| crystal | symmetry | case | functional | nearest-neighbor distance averaged over all atoms [Å] | film thickness (nucleus to nucleus) [Å] | minimum atomic pair distance r_min [Å] |
|---|---|---|---|---|---|---|
| (001)-oriented monoclinic AlIn2 surface | C2/c | 6.7 Å thick film | DFT-r2SCAN | 2.868 | 5.309 | 2.777 |